Calculated properties

At the DFT-r2SCAN level, LaRh$_2$In (P6$_3$/mmc, #194) shows a colour CIELAB (L*) of 81, a colour CIELAB (a*) of -3, a colour CIELAB (b*) of 3 and a colour CIELAB (C*) of 5.
At the DFT-r2SCAN level, ScPd$_4$Au$_4$ (I4/mmm, #139) shows a colour CIELAB (L*) of 78, a colour CIELAB (a*) of 2, a colour CIELAB (b*) of 3 and a colour CIELAB (C*) of 4.
According to DFT-r2SCAN, Li$_4$La$_3$Ge$_4$ (Immm, #71) has a colour CIELAB (L*) of 72, a colour CIELAB (a*) of 2, a colour CIELAB (b*) of -5 and a colour CIELAB (C*) of 5.
At the r2SCAN+rVV10 level, NbNiTe5 (Cmcm) shows a colour CIELAB (L*) of 73, a colour CIELAB (a*) of 2, a colour CIELAB (b*) of 4 and a colour CIELAB (C*) of 4.
According to DFT-r2SCAN, NbIr (Pmma, #51) has a colour CIELAB (L*) of 79, a colour CIELAB (a*) of 0.00, a colour CIELAB (b*) of -1 and a colour CIELAB (C*) of 2.
At the DFT-r2SCAN level, NiPt$_3$Cu$_{12}$ (P4/mmm, #123) shows a colour CIELAB (L*) of 83, a colour CIELAB (a*) of 2, a colour CIELAB (b*) of 3 and a colour CIELAB (C*) of 4.
According to DFT-r2SCAN, ScNi3Ge2 (P63/mmc) has a colour CIELAB (L*) of 75, a colour CIELAB (a*) of 4, a colour CIELAB (b*) of 2 and a colour CIELAB (C*) of 4.
At the DFT-r2SCAN level, Li4Pd3Si (R32) shows a colour CIELAB (L*) of 77, a colour CIELAB (a*) of 1, a colour CIELAB (b*) of 0.00 and a colour CIELAB (C*) of 1.